Simulation summary

With r²SCAN, we obtain for Pd15 Y4 Zr1 in P4/mmm an optical reflectivity R at 450 nm of 60 %, an optical reflectivity R at 550 nm of 54 %, an optical reflectivity R at 633 nm of 51 % and an optical reflectivity R at 650 nm of 50 %. With r²SCAN, we obtain for Sr2Mg4Au3In in P-4m2 an optical reflectivity R at 450 nm of 67 %, an optical reflectivity R at 550 nm of 78 %, an optical reflectivity R at 633 nm of 79 % and an optical reflectivity R at 650 nm of 78 %. With r²SCAN, we obtain for La1 Mg1 Pd4 Sc2 in R-3m an optical reflectivity R at 450 nm of 43 %, an optical reflectivity R at 550 nm of 44 %, an optical reflectivity R at 633 nm of 63 % and an optical reflectivity R at 650 nm of 66 %. With r²SCAN, we obtain for Al2 Ca1 Zn9 in I4_1/amd an optical reflectivity R at 450 nm of 76 %, an optical reflectivity R at 550 nm of 75 %, an optical reflectivity R at 633 nm of 74 % and an optical reflectivity R at 650 nm of 74 %. With r²SCAN, we obtain for Pd5 Sc3 in Cmmm an optical reflectivity R at 450 nm of 45 %, an optical reflectivity R at 550 nm of 50 %, an optical reflectivity R at 633 nm of 48 % and an optical reflectivity R at 650 nm of 49 %. Calculations on Ba1 Ge2 Pt3 in C2/m with r²SCAN yield an optical reflectivity R at 450 nm of 45 %, an optical reflectivity R at 550 nm of 50 %, an optical reflectivity R at 633 nm of 57 % and an optical reflectivity R at 650 nm of 57 %. With r²SCAN, we obtain for MgRh2Ir in Imm2 an optical reflectivity R at 450 nm of 69 %, an optical reflectivity R at 550 nm of 68 %, an optical reflectivity R at 633 nm of 67 % and an optical reflectivity R at 650 nm of 67 %. Calculations on Au1 Ga1 in Pnma with r²SCAN yield an optical reflectivity R at 450 nm of 73 %, an optical reflectivity R at 550 nm of 74 %, an optical reflectivity R at 633 nm of 74 % and an optical reflectivity R at 650 nm of 74 %.